Calculated properties

## amorphous In-Zn mixed oxide with a molar In-to-Zn ratio of 1:5, O atom (bonded to 4 Zn; 3.21 Å from the defect) at interstitial H (charge +1; as a hydroxyl; nearest metals Zn at 2.4 Å, Zn at 2.5 Å, Zn at 2.5 Å, Zn at 2.6 Å and Zn at 2.6 Å)
r²SCAN results
remark: such values missed their lab check; a learned potential made the glass; includes a lasting rearrangement of the glass; the sign means little, as η is near 1
C_Q (e²qQ/h) of ¹⁷O: 2.44 MHz
electric field gradient asymmetry parameter: 0.96

## amorphous Ga-Zn mixed oxide with a molar Ga-to-Zn ratio of 1:1, O atom (bonded to 1 Ga and 3 Zn; 3.91 Å from the defect) at an O vacancy holding one H (charge -1; as H on metal; the missing O was bonded to 2 Ga and 1 Zn; nearest metals Ga at 1.4 Å, Ga at 2.0 Å, Zn at 2.0 Å, Ga at 3.3 Å and Ga at 3.5 Å)
r²SCAN results
remark: such values missed their lab check; a learned potential made the glass; metals trap two of the electrons; includes a lasting rearrangement of the glass
C_Q (e²qQ/h) of ¹⁷O: -2.99 MHz
electric field gradient asymmetry parameter: 0.39

## amorphous In-Ga-Zn oxide (In:Ga:Zn = 5:1:6), O atom (bonded to 1 In, 1 Ga and 1 Zn; 3.00 Å from the defect) at an O vacancy (charge 0; the missing O was bonded to 3 In; nearest metals In at 1.5 Å, In at 2.2 Å, In at 2.6 Å, In at 3.5 Å and Zn at 3.5 Å)
HSE06 on r2SCAN geometries results
remark: such values missed their lab check; a learned potential made the glass; includes a lasting rearrangement of the glass
C_Q (e²qQ/h) of ¹⁷O: 3.89 MHz

## amorphous indium gallium zinc oxide with an atomic ratio of In:Ga:Zn = 5:1:3, O atom (bonded to 3 In and 1 Zn; 3.70 Å from the defect) at interstitial H (charge +1; as a hydroxyl; nearest metals In at 2.5 Å, In at 2.6 Å, Zn at 2.6 Å, In at 2.7 Å and Zn at 2.7 Å)
LAK on r2SCAN geometries results
remark: such values missed their lab check; a learned potential made the glass
C_Q (e²qQ/h) of ¹⁷O: 1.78 MHz

## amorphous In-Ga mixed oxide with a molar In-to-Ga ratio of 3:1, O atom (bonded to 2 In and 2 Ga at 1.94 to 2.34 Å), undefected host, quenched structure no. 7
HSE06 on r2SCAN geometries results
remark: such values missed their lab check; a learned potential made the glass
C_Q (e²qQ/h) of ¹⁷O: 2.34 MHz

## amorphous In-Ga-Zn oxide (In:Ga:Zn = 3:2:1), O atom (bonded to 1 In, 1 Ga and 1 Zn at 1.82 to 2.13 Å), defect-free, quenched sample 8
HSE06 on r2SCAN geometries results
remark: such values missed their lab check; a learned potential made the glass
C_Q (e²qQ/h) of ¹⁷O: 3.40 MHz

## amorphous In-Ga mixed oxide with a molar In-to-Ga ratio of 1:2, O atom (bonded to 2 In and 1 Ga; 2.98 Å from the defect) at an O vacancy (charge +2; the missing O was bonded to 1 In and 2 Ga; nearest metals Ga at 1.7 Å, Ga at 2.0 Å, In at 2.5 Å, Ga at 3.0 Å and Ga at 3.0 Å)
LAK on r2SCAN geometries results
remark: such values missed their lab check; a learned potential made the glass
C_Q (e²qQ/h) of ¹⁷O: 4.68 MHz

## amorphous In-Ga-Zn oxide (In:Ga:Zn = 3:1:2), O atom (bonded to 1 In, 1 Ga and 1 Zn; 2.51 Å from the defect) at interstitial H (charge +1; as a hydroxyl; nearest metals Zn at 2.4 Å, Zn at 2.5 Å, Zn at 2.7 Å, Zn at 2.8 Å and Ga at 3.1 Å)
HSE06 on r2SCAN geometries results
remark: such values missed their lab check; a learned potential made the glass
C_Q (e²qQ/h) of ¹⁷O: 5.04 MHz

## amorphous In-Ga oxide (In:Ga = 1:5), O atom (bonded to 1 In and 2 Ga at 1.86 to 2.12 Å), defect-free, quenched sample 7
r²SCAN results
remark: such values missed their lab check; a learned potential made the glass
C_Q (e²qQ/h) of ¹⁷O: 4.55 MHz
electric field gradient asymmetry parameter: 0.64

## amorphous In-Ga mixed oxide with a molar In-to-Ga ratio of 2:1, O atom (bonded to 2 In and 1 Ga; 3.94 Å from the defect) at an O vacancy (charge 0; the missing O was bonded to 4 In; nearest metals In at 1.7 Å, In at 1.9 Å, In at 2.3 Å, In at 2.4 Å and Ga at 3.5 Å)
HSE06 on r2SCAN geometries results
remark: such values missed their lab check; a learned potential made the glass; it may ionize in a larger cell
C_Q (e²qQ/h) of ¹⁷O: 5.09 MHz

## amorphous In-Zn mixed oxide with a molar In-to-Zn ratio of 1:3, O atom (bonded to 4 Zn; 2.91 Å from the defect) at an O vacancy holding one H (charge -1; as H on metal; the missing O was bonded to 2 In and 1 Zn; nearest metals Zn at 1.9 Å, In at 2.1 Å, In at 2.2 Å, Zn at 2.6 Å and Zn at 2.9 Å)
r²SCAN results
remark: such values missed their lab check; a learned potential made the glass; it may ionize in a larger cell; metals trap two of the electrons, and in HSE06 such forms are almost never as stable as charge +1
C_Q (e²qQ/h) of ¹⁷O: -2.73 MHz
electric field gradient asymmetry parameter: 0.27

## amorphous Ga-Zn mixed oxide with a molar Ga-to-Zn ratio of 5:1, O atom (bonded to 2 Ga and 1 Zn at 1.83 to 1.94 Å), undefected host, quenched structure no. 3
HSE06 on r2SCAN geometries results
remark: such values missed their lab check; a learned potential made the glass
C_Q (e²qQ/h) of ¹⁷O: 5.81 MHz

## amorphous In-Zn mixed oxide with a molar In-to-Zn ratio of 2:1, O atom (bonded to 2 In and 2 Zn; 3.97 Å from the defect) at interstitial H (charge -1; as H on metal; nearest metals Zn at 2.0 Å, In at 2.0 Å, Zn at 2.0 Å, Zn at 2.3 Å and Zn at 3.1 Å)
HSE06 on r2SCAN geometries results
remark: such values missed their lab check; a learned potential made the glass; it may ionize in a larger cell; usually not the lowest form at this charge
C_Q (e²qQ/h) of ¹⁷O: 2.81 MHz

## amorphous indium gallium zinc oxide with an atomic ratio of In:Ga:Zn = 2:3:1, O atom (bonded to 2 In, 1 Ga and 1 Zn; 2.47 Å from the defect) at an O vacancy holding two H (charge +2; as one H on metal and a hydroxyl; the missing O was bonded to 1 In and 2 Ga; nearest metals Ga at 1.9 Å, In at 2.1 Å, Ga at 2.5 Å, In at 3.1 Å and Ga at 3.5 Å)
LAK on r2SCAN geometries results
remark: such values missed their lab check; a learned potential made the glass; the sign means little, as η is near 1
C_Q (e²qQ/h) of ¹⁷O: -2.11 MHz

## amorphous indium gallium zinc oxide with an atomic ratio of In:Ga:Zn = 2:1:2, O atom (bonded to 2 In and 1 Ga; 2.80 Å from the defect) at an O vacancy holding one H (charge +1; as H on metal; the missing O was bonded to 1 In, 1 Ga and 1 Zn; nearest metals Ga at 1.9 Å, Zn at 2.2 Å, Zn at 2.7 Å, In at 3.0 Å and Ga at 3.7 Å)
LAK on r2SCAN geometries results
remark: such values missed their lab check; a learned potential made the glass
C_Q (e²qQ/h) of ¹⁷O: 5.26 MHz

## amorphous Ga-Zn mixed oxide with a molar Ga-to-Zn ratio of 1:5, O atom (bonded to 1 Ga and 3 Zn; 2.90 Å from the defect) at an O vacancy (charge +2; the missing O was bonded to 2 Ga and 1 Zn; nearest metals Ga at 1.9 Å, Zn at 2.2 Å, Zn at 3.3 Å, Zn at 3.5 Å and Zn at 3.5 Å)
LAK on r2SCAN geometries results
remark: such values missed their lab check; a learned potential made the glass; includes a lasting rearrangement of the glass
C_Q (e²qQ/h) of ¹⁷O: 4.05 MHz

## amorphous indium gallium zinc oxide with an atomic ratio of In:Ga:Zn = 1:3:6, O atom (bonded to 1 In, 1 Ga and 1 Zn; 2.99 Å from the defect) at an O vacancy holding two H (charge 0; as two H on metals; the missing O was bonded to 1 Ga and 3 Zn; nearest metals Ga at 1.6 Å, Zn at 2.1 Å, Zn at 2.2 Å, Zn at 2.7 Å and Zn at 3.4 Å)
LAK on r2SCAN geometries results
remark: such values missed their lab check; a learned potential made the glass
C_Q (e²qQ/h) of ¹⁷O: 4.48 MHz

## amorphous In-Ga-Zn oxide (In:Ga:Zn = 2:1:3), O atom (bonded to 1 In and 2 Zn; to 2 In and 2 Zn without the defect; 3.11 Å from the defect) at an O vacancy with two H 3.6 and 3.9 Å away (charge +2; as one H on metal and a hydroxyl; the missing O was bonded to 1 In and 3 Zn; the metals nearest to the vacant site are Zn at 1.7 Å, Zn at 2.2 Å, Zn at 2.2 Å, In at 2.5 Å and Zn at 3.0 Å)
HSE06 on r2SCAN geometries results
remark: such values missed their lab check; a learned potential made the glass
C_Q (e²qQ/h) of ¹⁷O: -3.95 MHz

## amorphous In-Zn mixed oxide with a molar In-to-Zn ratio of 1:1, O atom (neighbours Zn at 1.99 Å (which has 4 O), In at 2.13 Å (5 O), In at 2.14 Å (5 O), In at 2.15 Å (5 O); 2.81 Å from the defect) at an O vacancy (charge +2; the missing O was bonded to 3 In and 1 Zn; nearest metals In at 2.0 Å, Zn at 2.2 Å, In at 2.4 Å, In at 2.5 Å and In at 3.5 Å)
r²SCAN results
remark: such values missed their lab check; a learned potential made the glass
C_Q (e²qQ/h) of ¹⁷O: 1.44 MHz
electric field gradient asymmetry parameter: 0.61

## amorphous In-Zn mixed oxide with a molar In-to-Zn ratio of 1:2, O atom (bonded to 2 In and 2 Zn; 3.79 Å from the defect) at two interstitial H from a split H2 (charge 0; as one H on metal and a hydroxyl; the metals nearest to either H are Zn at 1.6 Å, Zn at 2.4 Å, Zn at 2.4 Å, Zn at 2.5 Å and In at 2.6 Å)
HSE06 on r2SCAN geometries results
remark: such values missed their lab check; a learned potential made the glass
C_Q (e²qQ/h) of ¹⁷O: -1.38 MHz

## amorphous indium gallium zinc oxide with an atomic ratio of In:Ga:Zn = 1:1:2, O atom (bonded to 1 In, 1 Ga and 2 Zn; 2.94 Å from the defect) at an O vacancy (charge +2; the missing O was bonded to 4 Zn; nearest metals Zn at 1.9 Å, Zn at 2.2 Å, Zn at 2.4 Å, Zn at 2.7 Å and Zn at 2.9 Å)
LAK on r2SCAN geometries results
remark: such values missed their lab check; a learned potential made the glass
C_Q (e²qQ/h) of ¹⁷O: -2.95 MHz

## amorphous phase of InGaZnO4 (3 K/ps quench), O atom (bonded to 2 In and 1 Zn; 2.94 Å from the defect) at an O vacancy with one H 2.4 Å away (charge -1; as H on metal; the missing O was bonded to 2 Ga and 1 Zn; the metals nearest to the vacant site are Zn at 1.4 Å, Ga at 1.4 Å, Ga at 2.0 Å, Zn at 3.4 Å and Zn at 3.7 Å)
r²SCAN results
remark: such values missed their lab check; a learned potential made the glass; it may ionize in a larger cell; metals trap two of the electrons, and in HSE06 such forms are almost never as stable as charge +1
C_Q (e²qQ/h) of ¹⁷O: 5.99 MHz
electric field gradient asymmetry parameter: 0.32

## amorphous In-Ga-Zn oxide (In:Ga:Zn = 10:1:1), O atom (bonded to 3 In and 1 Zn at 2.17 to 2.44 Å), defect-free, quenched sample 6
HSE06 on r2SCAN geometries results
remark: such values missed their lab check; a learned potential made the glass; the sign means little, as η is near 1
C_Q (e²qQ/h) of ¹⁷O: -1.56 MHz

## Ga2O3 in the amorphous state, O atom (bonded to 3 Ga; 3.70 Å from the defect) at an O vacancy holding one H (charge -1; as H on metal; the missing O was bonded to 3 Ga; nearest metals Ga at 1.7 Å, Ga at 1.9 Å, Ga at 2.1 Å, Ga at 3.1 Å and Ga at 3.3 Å)
LAK on r2SCAN geometries results
remark: such values missed their lab check; a learned potential made the glass; metals trap two of the electrons; includes a lasting rearrangement of the glass
C_Q (e²qQ/h) of ¹⁷O: 6.24 MHz

## amorphous In-Ga oxide (In:Ga = 1:1), O atom (bonded to 2 In and 1 Ga at 1.92 to 2.10 Å), defect-free, quenched sample 6
r²SCAN results
remark: such values missed their lab check; a learned potential made the glass
C_Q (e²qQ/h) of ¹⁷O: 4.35 MHz
electric field gradient asymmetry parameter: 0.63

## amorphous In2O3, O atom (bonded to 4 In; 3.67 Å from the defect) at interstitial H (charge +1; as a hydroxyl; nearest metals In at 2.6 Å, In at 2.6 Å, In at 2.6 Å, In at 2.7 Å and In at 2.8 Å)
HSE06 on r2SCAN geometries results
remark: such values missed their lab check; a learned potential made the glass
C_Q (e²qQ/h) of ¹⁷O: -2.00 MHz

## amorphous indium gallium zinc oxide with an atomic ratio of In:Ga:Zn = 1:3:2, O atom (bonded to 2 Ga and 1 Zn; 3.09 Å from the defect) at an O vacancy with one H 3.9 Å away (charge -1; as H on metal; the missing O was bonded to 1 Ga and 3 Zn; the metals nearest to the vacant site are Ga at 1.6 Å, Zn at 1.6 Å, Ga at 2.0 Å, Ga at 3.2 Å and Ga at 3.3 Å)
r²SCAN results
remark: such values missed their lab check; a learned potential made the glass; it may ionize in a larger cell; metals trap two of the electrons, and in HSE06 such forms are almost never as stable as charge +1
C_Q (e²qQ/h) of ¹⁷O: 4.11 MHz
electric field gradient asymmetry parameter: 0.45

## amorphous In-Zn mixed oxide with a molar In-to-Zn ratio of 5:1, O atom (bonded to 4 In at 2.09 to 2.28 Å) (the lower in coupling of 2 such), undefected host, quenched structure no. 5
HSE06 on r2SCAN geometries results
remark: such values missed their lab check; a learned potential made the glass
C_Q (e²qQ/h) of ¹⁷O: 1.50 MHz

## amorphous indium gallium zinc oxide with an atomic ratio of In:Ga:Zn = 1:2:1, O atom (neighbours Ga at 1.89 Å (which has 4 O), Ga at 1.94 Å (5 O), Ga at 1.95 Å (4 O); 3.29 Å from the defect) at an O vacancy (charge +2; the missing O was bonded to 1 In and 2 Ga; nearest metals Ga at 2.1 Å, Ga at 2.3 Å, In at 3.2 Å, In at 3.4 Å and Ga at 3.5 Å)
LAK on r2SCAN geometries results
remark: such values missed their lab check; a learned potential made the glass; the structure isn't a minimum in HSE06; includes a lasting rearrangement of the glass
C_Q (e²qQ/h) of ¹⁷O: 5.47 MHz
electric field gradient asymmetry parameter: 0.51

## amorphous indium gallium zinc oxide with an atomic ratio of In:Ga:Zn = 1:4:1, O atom (bonded to 1 In and 2 Ga; 2.80 Å from the defect) at interstitial H (charge +1; as a hydroxyl; nearest metals Ga at 2.4 Å, Ga at 2.6 Å, In at 2.6 Å, Zn at 2.8 Å and In at 3.3 Å)
r²SCAN results
remark: such values missed their lab check; a learned potential made the glass; includes a lasting rearrangement of the glass
C_Q (e²qQ/h) of ¹⁷O: 6.06 MHz
electric field gradient asymmetry parameter: 0.48

## amorphous In-Ga-Zn oxide (In:Ga:Zn = 4:1:1), O atom (bonded to 2 In, 1 Ga and 1 Zn; 3.89 Å from the defect) at an O vacancy (charge +2; the missing O was bonded to 2 In, 1 Ga and 1 Zn; nearest metals Zn at 2.2 Å, Ga at 2.3 Å, In at 2.5 Å, In at 2.5 Å and Ga at 3.2 Å)
HSE06 on r2SCAN geometries results
remark: such values missed their lab check; a learned potential made the glass; includes a lasting rearrangement of the glass
C_Q (e²qQ/h) of ¹⁷O: -1.97 MHz

## amorphous Ga-Zn mixed oxide with a molar Ga-to-Zn ratio of 2:1, O atom (bonded to 2 Ga and 1 Zn; 3.12 Å from the defect) at an O vacancy with one H 2.8 Å away (charge -1; as H on metal; the missing O was bonded to 2 Ga and 1 Zn; the metals nearest to the vacant site are Ga at 1.5 Å, Ga at 1.5 Å, Zn at 2.6 Å, Ga at 3.5 Å and Zn at 3.5 Å)
HSE06 on r2SCAN geometries results
remark: such values missed their lab check; a learned potential made the glass; metals trap two of the electrons
C_Q (e²qQ/h) of ¹⁷O: 6.85 MHz